Calculated properties

crystal, theory, remark, result
AlN (11-20)/SrCu2O2 (100) junction, r2SCAN+rVV10, -, work of separation 2.62 J m⁻²; d_min (film–substrate) 1.87 Å; interface dipole potential 2.14 eV
AuSn (10-10)/WS2 (0001) junction, r2SCAN+rVV10, this method failed a lab check: work of separation, work of separation 0.354 J m⁻²
Fm-3m Pt(100) on Pa-3 RuSe2(100), r2SCAN+rVV10, this method failed a lab check: work of separation, work of separation 2.44 J m⁻²
Pm-3m YPd3(110) on Cmcm Hf3AlN(001), r2SCAN+rVV10, -, work of separation 4.24 J m⁻²; d_min (film–substrate) 2.43 Å; contact potential difference Φ(YPd3) − Φ(Hf3AlN) 0.513 eV
cubic CuI (110)/Ca2SnO4 (010) junction, r2SCAN+rVV10, -, work of separation 1.10 J m⁻²; d_min (film–substrate) 1.88 Å; interface dipole potential 1.78 eV
ScS (100)/NiGe (001) junction, r2SCAN+rVV10, -, work of separation 1.49 J m⁻²; d_min (film–substrate) 2.67 Å; contact potential difference Φ(ScS) − Φ(NiGe) -1.84 eV
KMgF3 (110)/La2Hf2O7 (110) junction, r2SCAN+rVV10, -, work of separation 0.734 J m⁻²; d_min (film–substrate) 2.10 Å; interface dipole potential 0.542 eV
ScB12 (100)/4H SiC (11-20) junction, r2SCAN+rVV10, this method failed a lab check: work of separation, work of separation 3.65 J m⁻²
Ta (110) bonded to Ta-terminated Ta2N (0001) (ε-Fe2N structure), r2SCAN+rVV10, -, work of separation 5.89 J m⁻²; work of adhesion (capped at twice the metal surface energy) 5.72 J m⁻²; contact angle 0 deg; interlayer distance at the interface 2.35 Å
LiCl (100)/ZnP2 (001) junction, r2SCAN+rVV10, -, work of separation 0.289 J m⁻²; d_min (film–substrate) 2.80 Å; interface dipole potential -0.316 eV
Fm-3m Ag(111) on R-3c TeO3(0001), r2SCAN+rVV10, this method failed a lab check: work of separation, work of separation 2.31 J m⁻²
hexagonal MoTe2 (0001)/B6O (0001) junction, r2SCAN+rVV10, -, work of separation 0.703 J m⁻²; d_min (film–substrate) 2.41 Å; interface dipole potential -0.444 eV
Pm-3m PrCd(100) on Fm-3m MgO(100), r2SCAN+rVV10, this method failed a lab check: work of separation, work of separation 0.634 J m⁻²
GaP (110)/TeO3 (01-12) junction, r2SCAN+rVV10, -, work of separation 2.43 J m⁻²; d_min (film–substrate) 1.55 Å; interface dipole potential -3.11 eV
Fm-3m CsF(100) on R-3 CaPtF6(11-20), r2SCAN+rVV10, -, work of separation 0.450 J m⁻²; d_min (film–substrate) 2.09 Å; interface dipole potential -1.09 eV
Au (111)/CaTiO3 (100) junction, r2SCAN+rVV10, this method failed a lab check: work of separation, work of separation 0.717 J m⁻²
Fm-3m Au(111) on Cmc21 MoP2(021), r2SCAN+rVV10, -, work of separation 2.10 J m⁻²; d_min (film–substrate) 2.31 Å; contact potential difference Φ(Au) − Φ(MoP2) 0.497 eV
NbSb2 (001)/cubic TaN (100) junction, r2SCAN+rVV10, -, work of separation 2.28 J m⁻²; d_min (film–substrate) 2.13 Å; contact potential difference Φ(NbSb2) − Φ(TaN) 0.570 eV
KMgF3 (100)/BiOBr (001) junction, r2SCAN+rVV10, -, work of separation 0.321 J m⁻²; d_min (film–substrate) 2.94 Å; interface dipole potential 0.516 eV
"NaBr (100)/MgO (100) junction, lattice match 2", r2SCAN+rVV10, -, work of separation 0.286 J m⁻²; d_min (film–substrate) 2.64 Å; interface dipole potential 0.0221 eV
"SnF4 (001)/MoSe2 (0001) junction, lattice match 2", r2SCAN+rVV10, -, work of separation 0.231 J m⁻²; d_min (film–substrate) 3.06 Å; interface dipole potential 1.83 eV
Pt (001) bonded to BeO (11−20) (wurtzite structure), r2SCAN+rVV10, this method failed a lab check: a work of adhesion's change between two substrates, work of separation 0.810 J m⁻²; work of adhesion (capped at twice the metal surface energy) 0.812 J m⁻²; contact angle 132 deg
YScO3 (100)/Bi2S3 (100) junction, r2SCAN+rVV10, -, work of separation 0.656 J m⁻²; d_min (film–substrate) 2.34 Å; interface dipole potential -0.509 eV
WSe2 (0001)/GeSe (100) junction, r2SCAN+rVV10, -, work of separation 0.383 J m⁻²; d_min (film–substrate) 3.43 Å; interface dipole potential -0.0455 eV
BaSiF6 (11-20)/Bi2Se3 (0001) junction, r2SCAN+rVV10, -, work of separation 0.202 J m⁻²; d_min (film–substrate) 2.89 Å; interface dipole potential 0.0679 eV
Cmcm YGe(111) on Fm-3m CaS(100), r2SCAN+rVV10, this method failed a lab check: work of separation, work of separation 0.670 J m⁻²
monoclinic Ga2O3 (100)/Y6WO12 (11-20) junction, r2SCAN+rVV10, -, work of separation 0.943 J m⁻²; d_min (film–substrate) 1.87 Å; interface dipole potential 1.36 eV
YSb (100)/BAs (110) junction, r2SCAN+rVV10, this method failed a lab check: work of separation, work of separation 0.711 J m⁻²
"Pm-3m TmIn3(100) on Fm-3m BaS(100), fit 2", r2SCAN+rVV10, this method failed a lab check: work of separation, work of separation 0.608 J m⁻²
P4/mbm KAlF4(001) on P63mc ZnO(10-10), r2SCAN+rVV10, -, work of separation 0.414 J m⁻²; d_min (film–substrate) 2.52 Å; interface dipole potential -1.43 eV
Au (100)/NaBr (100) junction, r2SCAN+rVV10, this method failed a lab check: work of separation, work of separation 0.474 J m⁻²
Ga(010) on W-ended WC(0001) (tungsten carbide structure), r2SCAN+rVV10, -, work of separation 3.21 J m⁻²; contact angle 0 deg; interlayer distance at the interface 2.11 Å